First-principles data

Formula & Space group & Method & Density of states N(E) averaged over approximately E$_{F}$ ± 0.4 eV [states/eV per atom] \\
\hline
Ni6Au2Sn4BiSb & P1 & DFT-HSE06 & 0.346 \\